Relaxed structures from a DFT study of the In vacancy at the P core of the Lomer edge dislocation in InP (F-43m)

They can include metastable forms and reference structures, such as a clean host or a free molecule. Learned potentials proposed many of the starting structures, and made any amorphous part.

The defect in the dipole's cell (In279P280, charge -2), relaxed in r2SCAN:
559
Lattice="20.6708 -20.9767 -2.0937 20.6722 20.9767 2.0832 0 0 16.707" pbc="T T T"
In 25.402 -6.663 -0.053
In 29.601 -6.585 -0.056
P 27.453 -5.07 -0.106
P 31.696 -4.984 -0.091
In 34.375 -0.621 -0.059
In 20.705 -18.753 -0.01
P 18.731 -17.199 -0.009
P 22.866 -17.246 -0.012
In 21.27 -12.759 -0.012
In 25.406 -12.782 -0.02
In 17.198 -12.664 -0.01
In 13.11 -12.499 -0.002
P 27.56 -11.323 -0.03
P 19.272 -11.209 -0.009
P 23.354 -11.242 -0.021
P 11.034 -11.097 0.023
P 15.207 -11.131 -0.001
In 8.96 -6.927 0.022
In 13.098 -6.928 0.015
In 17.182 -6.855 0.007
In 21.208 -6.736 -0.011
In 33.791 -6.602 -0.046
P 11.028 -5.542 0.012
P 6.944 -5.439 0.014
P 15.113 -5.441 0.008
P 19.117 -5.241 -0.002
P 23.238 -5.211 -0.016
P 35.984 -5.159 -0.025
In 9.657 -1.22 0.007
In 12.396 -1.223 0.006
In 1.57 -0.755 -0.002
In 5.73 -0.839 0.002
In 16.319 -0.842 -0.004
In 20.47 -0.758 -0.011
In 24.671 -0.715 -0.02
In 38.686 -0.72 -0.024
P 25.467 -8.21 2.036
P 29.625 -8.166 2.032
In 27.295 -3.598 2.011
In 31.692 -3.465 2.019
P 34.022 -2.078 2.048
P 29.381 -2.014 1.957
In 33.443 2.759 2.044
P 20.243 -20.198 2.08
In 23.133 -15.769 2.075
In 19.011 -15.736 2.08
P 25.288 -14.293 2.069
P 21.119 -14.235 2.076
P 17.111 -14.089 2.084
In 19.292 -9.762 2.082
In 27.559 -9.761 2.052
In 31.693 -9.772 2.052
In 11.033 -9.711 2.124
In 15.195 -9.746 2.108
In 23.382 -9.727 2.06
P 8.934 -8.338 2.11
P 13.125 -8.334 2.106
P 17.247 -8.287 2.095
P 21.307 -8.218 2.077
In 11.027 -4.13 2.099
In 7.07 -4.016 2.1
In 14.985 -4.019 2.094
In 18.897 -3.769 2.084
In 23.021 -3.723 2.073
In 36.12 -3.634 2.057
P 9.078 -2.576 2.095
P 12.976 -2.578 2.095
P 5.264 -2.276 2.091
P 16.789 -2.278 2.085
P 20.874 -2.216 2.078
P 25.044 -2.185 2.066
P 38.35 -2.195 2.069
In 8.51 2.021 2.085
In 13.537 2.019 2.084
In 4.218 2.195 2.085
In 17.826 2.192 2.083
In 22.002 2.223 2.088
In 26.083 2.261 2.096
In 37.284 2.253 2.069
In 29.896 2.833 2.121
P 11.024 3.224 2.079
P 6.466 3.626 2.08
P 15.58 3.624 2.081
P 19.846 3.729 2.084
P 23.97 3.783 2.094
P 35.563 4.062 2.075
P 31.702 4.506 2.139
In 8.949 8.035 2.07
In 13.1 8.032 2.073
In 17.318 8.187 2.079
In 21.455 8.212 2.091
In 25.52 8.325 2.113
In 29.599 8.533 2.132
P 11.025 9.631 2.064
P 15.164 9.645 2.071
P 19.372 9.723 2.083
P 23.445 9.772 2.098
P 27.493 9.876 2.109
In 25.54 14.137 2.101
In 21.527 14.233 2.09
In 17.362 14.255 2.078
P 23.605 15.745 2.091
P 19.496 15.751 2.085
P 27.772 4.102 2.16
P 27.559 -11.317 4.144
In 25.374 -6.701 4.133
In 29.592 -6.622 4.129
In 33.801 -6.628 4.135
P 35.977 -5.158 4.143
P 27.427 -5.134 4.104
P 31.697 -5.036 4.11
In 28.963 -0.632 4.102
P 30.58 1.387 4.149
P 13.095 12.8 4.136
In 20.716 -18.752 4.168
P 18.743 -17.198 4.168
P 22.874 -17.245 4.165
In 21.274 -12.755 4.162
In 25.406 -12.778 4.155
In 17.198 -12.664 4.181
P 19.272 -11.209 4.173
P 23.357 -11.235 4.151
P 11.024 -11.117 4.213
P 15.198 -11.144 4.21
In 8.958 -6.926 4.197
In 13.097 -6.926 4.194
In 17.179 -6.855 4.181
In 21.203 -6.735 4.165
P 11.027 -5.54 4.188
P 6.942 -5.438 4.189
P 15.112 -5.439 4.184
P 19.113 -5.24 4.172
P 23.234 -5.213 4.16
In 9.658 -1.219 4.181
In 12.397 -1.222 4.181
In 1.577 -0.757 4.176
In 5.732 -0.839 4.177
In 16.319 -0.842 4.173
In 20.473 -0.761 4.17
In 24.689 -0.725 4.165
In 38.708 -0.727 4.162
In 34.426 -0.634 4.151
P 7.943 0.626 4.174
P 14.108 0.625 4.172
P 3.765 0.748 4.174
P 18.285 0.745 4.171
P 22.477 0.776 4.172
P 26.693 0.846 4.174
P 36.702 0.84 4.162
P 32.809 1.39 4.151
In 11.024 4.823 4.166
In 6.662 5.122 4.167
In 15.386 5.119 4.169
In 19.585 5.203 4.174
In 23.707 5.239 4.187
In 35.685 5.488 4.171
In 31.695 5.832 4.248
P 8.925 6.465 4.16
P 13.123 6.463 4.162
P 17.431 6.678 4.168
P 21.6 6.736 4.177
P 25.591 6.905 4.21
P 29.586 7.136 4.216
P 33.803 7.132 4.203
In 15.162 11.204 4.155
In 19.354 11.228 4.17
In 23.433 11.215 4.191
In 27.511 11.266 4.209
P 17.27 12.732 4.164
P 25.46 12.714 4.191
P 21.416 12.753 4.179
In 19.706 17.246 4.169
In 23.825 17.215 4.177
P 21.846 18.763 4.171
In 13.102 -12.519 4.257
In 27.686 5.514 4.259
P 25.29 -14.289 6.245
In 27.557 -9.767 6.236
In 31.696 -9.777 6.234
In 23.377 -9.735 6.244
P 25.46 -8.222 6.231
P 29.625 -8.175 6.227
In 36.131 -3.651 6.239
In 27.269 -3.648 6.215
In 31.705 -3.503 6.211
P 38.356 -2.199 6.25
P 29.369 -2.12 6.169
P 34.036 -2.11 6.229
In 8.948 8.038 6.245
In 13.097 8.035 6.248
P 11.023 9.635 6.238
P 15.16 9.649 6.246
In 17.359 14.257 6.25
P 20.253 -20.198 6.256
In 23.136 -15.766 6.251
In 19.013 -15.73 6.255
P 21.121 -14.231 6.251
P 17.096 -14.1 6.267
In 19.293 -9.76 6.261
In 11.025 -9.711 6.298
In 15.201 -9.73 6.293
P 8.93 -8.333 6.287
P 13.12 -8.334 6.283
P 17.253 -8.278 6.274
P 21.308 -8.217 6.255
In 11.027 -4.125 6.272
In 7.071 -4.013 6.273
In 14.985 -4.016 6.269
In 18.896 -3.768 6.259
In 23.02 -3.725 6.252
P 9.079 -2.572 6.27
P 12.977 -2.576 6.27
P 5.265 -2.273 6.267
P 16.79 -2.276 6.262
P 20.873 -2.218 6.258
P 25.046 -2.192 6.253
In 8.512 2.021 6.261
In 13.539 2.018 6.26
In 4.224 2.195 6.262
In 17.829 2.191 6.26
In 22.011 2.221 6.263
In 26.108 2.244 6.29
In 37.299 2.252 6.257
In 29.927 2.731 6.29
In 33.47 2.738 6.273
P 11.025 3.224 6.256
P 6.47 3.628 6.257
P 15.581 3.624 6.258
P 19.85 3.727 6.26
P 23.986 3.773 6.268
P 27.821 4.06 6.32
P 35.577 4.06 6.258
P 31.694 4.455 6.316
In 17.313 8.19 6.254
In 21.449 8.215 6.262
In 25.518 8.319 6.311
In 29.598 8.491 6.328
P 19.368 9.726 6.257
P 23.444 9.769 6.282
P 27.502 9.858 6.298
In 25.536 14.14 6.277
In 21.524 14.234 6.268
P 23.601 15.748 6.266
P 19.492 15.755 6.258
In 20.724 -18.747 8.34
P 18.751 -17.192 8.341
P 22.881 -17.241 8.34
In 21.269 -12.759 8.342
In 25.404 -12.781 8.335
P 27.558 -11.321 8.327
P 19.268 -11.21 8.349
P 23.353 -11.24 8.336
In 21.206 -6.734 8.343
In 25.377 -6.702 8.328
In 29.598 -6.613 8.317
In 33.807 -6.626 8.322
P 19.12 -5.233 8.349
P 23.237 -5.213 8.339
P 35.989 -5.167 8.327
P 27.427 -5.136 8.323
P 31.709 -5.032 8.317
In 20.476 -0.76 8.349
In 29.022 -0.682 8.28
In 34.436 -0.656 8.333
In 38.719 -0.727 8.343
P 18.286 0.746 8.348
P 22.48 0.775 8.348
P 36.715 0.835 8.341
P 30.609 1.341 8.344
P 32.829 1.354 8.347
In 11.023 4.825 8.342
In 6.663 5.125 8.343
In 15.383 5.121 8.344
In 19.581 5.206 8.345
In 23.697 5.249 8.347
P 8.925 6.469 8.336
P 13.121 6.466 8.338
P 17.428 6.681 8.343
P 21.593 6.742 8.348
In 15.167 11.199 8.336
In 19.356 11.227 8.347
P 17.272 12.732 8.338
P 13.1 12.793 8.325
In 19.711 17.245 8.346
P 21.849 18.764 8.349
In 17.194 -12.666 8.354
In 13.093 -12.534 8.405
P 15.188 -11.153 8.376
P 11.021 -11.12 8.385
In 8.958 -6.916 8.368
In 13.096 -6.918 8.364
In 17.186 -6.842 8.356
P 11.027 -5.533 8.362
P 6.942 -5.431 8.363
P 15.114 -5.435 8.358
In 9.66 -1.219 8.358
In 12.398 -1.223 8.359
In 1.585 -0.757 8.355
In 5.737 -0.839 8.355
In 16.32 -0.842 8.351
In 24.709 -0.714 8.351
P 7.947 0.627 8.351
P 14.108 0.625 8.35
P 3.771 0.749 8.351
P 26.716 0.842 8.371
In 35.672 5.466 8.368
P 25.621 6.865 8.387
P 33.718 7.027 8.416
P 29.603 7.08 8.405
In 23.437 11.207 8.376
In 27.507 11.268 8.381
P 21.421 12.749 8.357
P 25.458 12.715 8.366
In 23.827 17.216 8.353
In 27.714 5.442 8.452
In 31.632 5.637 8.518
P 20.299 -20.193 10.432
In 23.131 -15.768 10.431
In 19.004 -15.734 10.434
P 25.287 -14.293 10.425
P 21.114 -14.236 10.431
P 17.09 -14.102 10.441
In 19.294 -9.759 10.435
In 27.561 -9.765 10.416
In 31.698 -9.775 10.414
In 15.206 -9.719 10.446
In 23.378 -9.735 10.426
P 17.258 -8.271 10.442
P 21.31 -8.217 10.431
P 25.462 -8.222 10.421
P 29.629 -8.174 10.409
In 14.987 -4.016 10.447
In 18.9 -3.764 10.438
In 23.029 -3.719 10.427
In 27.312 -3.591 10.413
In 36.142 -3.646 10.417
In 31.71 -3.443 10.398
P 9.08 -2.572 10.448
P 12.979 -2.575 10.448
P 5.27 -2.273 10.445
P 16.791 -2.275 10.441
P 20.877 -2.212 10.44
P 25.048 -2.182 10.44
P 38.377 -2.204 10.428
P 29.397 -2.051 10.419
P 34.08 -2.094 10.435
In 8.517 2.023 10.437
In 13.533 2.02 10.436
In 4.231 2.198 10.437
In 17.817 2.195 10.433
In 21.989 2.228 10.428
In 37.306 2.267 10.427
P 11.025 3.227 10.432
P 6.475 3.63 10.433
P 15.573 3.627 10.433
P 19.834 3.733 10.434
P 23.945 3.798 10.432
P 35.529 4.022 10.438
In 8.949 8.037 10.425
In 13.101 8.034 10.428
In 17.32 8.188 10.434
In 21.459 8.211 10.441
P 11.026 9.632 10.42
P 15.166 9.647 10.427
P 19.376 9.723 10.436
In 25.538 14.144 10.449
In 21.527 14.235 10.44
In 17.366 14.251 10.427
P 19.497 15.752 10.432
P 23.603 15.75 10.441
In 11.024 -9.696 10.456
P 8.928 -8.323 10.457
P 13.123 -8.326 10.452
In 11.029 -4.124 10.451
In 7.073 -4.013 10.452
In 26.065 2.307 10.454
P 27.922 3.967 10.493
In 25.542 8.279 10.486
In 29.591 8.49 10.474
P 23.468 9.747 10.462
P 27.498 9.857 10.467
In 33.465 2.6 10.567
P 31.533 4.171 10.552
In 29.855 2.249 10.739
In 29.095 -0.108 12.24
In 20.696 -18.745 12.525
P 18.714 -17.194 12.524
P 22.863 -17.245 12.52
In 21.269 -12.76 12.519
In 25.405 -12.782 12.512
In 17.198 -12.663 12.524
In 13.106 -12.495 12.522
P 27.56 -11.323 12.504
P 19.272 -11.208 12.523
P 23.353 -11.242 12.514
P 11.025 -11.099 12.545
P 15.205 -11.132 12.529
In 8.958 -6.918 12.546
In 13.097 -6.92 12.54
In 17.186 -6.844 12.531
In 21.208 -6.733 12.519
In 25.386 -6.686 12.507
In 29.608 -6.599 12.491
In 33.803 -6.61 12.5
P 11.028 -5.535 12.54
P 6.942 -5.433 12.541
P 15.114 -5.436 12.535
P 19.121 -5.234 12.525
P 23.239 -5.211 12.514
P 35.99 -5.161 12.509
P 27.44 -5.118 12.495
P 31.708 -5.008 12.488
In 9.661 -1.222 12.538
In 12.398 -1.226 12.539
In 1.617 -0.758 12.531
In 5.75 -0.84 12.533
In 16.308 -0.842 12.53
In 20.444 -0.756 12.528
In 24.627 -0.703 12.524
In 38.797 -0.735 12.514
In 34.53 -0.541 12.494
P 7.955 0.628 12.528
P 14.102 0.626 12.526
P 18.266 0.75 12.523
P 3.791 0.751 12.528
P 22.432 0.789 12.52
P 36.83 0.829 12.51
P 26.571 0.883 12.529
P 32.698 1.147 12.495
In 11.026 4.824 12.521
In 6.662 5.123 12.523
In 15.39 5.12 12.523
In 19.596 5.203 12.527
In 23.717 5.244 12.53
In 35.677 5.452 12.519
In 31.618 5.656 12.528
P 8.926 6.466 12.515
P 13.127 6.463 12.517
P 17.439 6.677 12.523
P 21.61 6.738 12.531
In 15.168 11.201 12.516
In 19.357 11.227 12.524
In 23.433 11.215 12.536
In 27.507 11.278 12.542
P 17.274 12.732 12.519
P 25.455 12.721 12.538
P 13.102 12.795 12.509
P 21.418 12.754 12.529
In 19.723 17.239 12.521
In 23.834 17.215 12.53
P 21.859 18.764 12.527
In 27.769 5.39 12.564
P 25.669 6.826 12.578
P 33.717 7.013 12.566
P 29.597 7.097 12.568
P 29.418 -1.822 14.367
In 33.391 2.596 14.417
In 27.356 -3.484 14.507
In 31.692 -3.366 14.527
P 20.232 -20.198 14.61
In 23.13 -15.769 14.607
In 19.005 -15.734 14.61
P 25.286 -14.294 14.601
P 21.114 -14.236 14.608
P 17.092 -14.101 14.608
In 19.296 -9.758 14.611
In 27.564 -9.763 14.589
In 31.697 -9.774 14.589
In 11.027 -9.7 14.636
In 15.206 -9.722 14.619
In 23.38 -9.733 14.6
P 8.93 -8.327 14.635
P 13.124 -8.328 14.629
P 17.258 -8.272 14.618
P 21.311 -8.216 14.607
P 25.465 -8.221 14.589
P 29.63 -8.17 14.578
In 11.029 -4.129 14.631
In 7.073 -4.017 14.633
In 14.986 -4.02 14.627
In 18.898 -3.77 14.617
In 23.027 -3.725 14.604
In 36.141 -3.639 14.597
P 9.08 -2.576 14.627
P 12.979 -2.579 14.627
P 5.269 -2.275 14.621
P 16.79 -2.278 14.616
P 20.874 -2.217 14.61
P 25.038 -2.176 14.596
P 38.374 -2.201 14.599
P 34.079 -2.078 14.556
In 8.513 2.022 14.617
In 13.545 2.021 14.615
In 4.218 2.198 14.619
In 17.848 2.198 14.614
In 22.061 2.238 14.614
In 26.172 2.288 14.614
In 37.253 2.276 14.596
P 29.916 2.797 14.626
P 11.028 3.225 14.611
P 6.468 3.627 14.612
P 15.593 3.624 14.612
P 19.881 3.729 14.615
P 24.049 3.803 14.628
P 35.455 4.026 14.602
In 8.95 8.036 14.603
In 13.102 8.033 14.605
In 17.319 8.188 14.61
In 21.456 8.213 14.618
In 25.527 8.314 14.626
In 29.592 8.522 14.628
P 11.027 9.631 14.597
P 15.166 9.646 14.605
P 19.374 9.724 14.613
P 23.453 9.765 14.623
P 27.494 9.875 14.632
In 25.539 14.143 14.626
In 21.528 14.235 14.618
In 17.366 14.254 14.608
P 23.604 15.749 14.619
P 19.498 15.755 14.613
P 31.507 4.272 14.667
P 28.059 3.995 14.776
In 28.951 -0.537 16.551
P 30.47 1.608 16.595
P 7.943 0.626 16.705
P 14.108 0.624 16.704
P 3.761 0.747 16.705
P 18.284 0.747 16.702
P 22.471 0.783 16.703
P 36.67 0.846 16.686
P 26.662 0.862 16.706
P 32.698 1.427 16.655
In 11.025 4.823 16.697
In 6.661 5.122 16.699
In 15.39 5.119 16.698
In 19.592 5.203 16.701
In 23.709 5.247 16.716
In 35.669 5.465 16.676
In 31.649 5.767 16.708
P 8.926 6.464 16.692
P 13.126 6.462 16.693
P 17.437 6.677 16.698
P 21.604 6.74 16.708
P 25.608 6.894 16.724
P 33.758 7.08 16.687
P 29.602 7.162 16.737
In 15.166 11.203 16.691
In 19.356 11.227 16.702
In 23.433 11.215 16.712
In 27.508 11.276 16.723
P 17.273 12.732 16.697
P 25.457 12.719 16.716
P 13.1 12.797 16.679
P 21.418 12.754 16.706
In 19.721 17.24 16.705
In 23.834 17.213 16.71
P 21.858 18.762 16.7
In 27.721 5.534 16.791
